Calculated properties

TaNbCN (P3m1), 4:4 superlattice; SevenNet-0 (machine-learned potential); ΔE$_f$: -0.76 eV/atom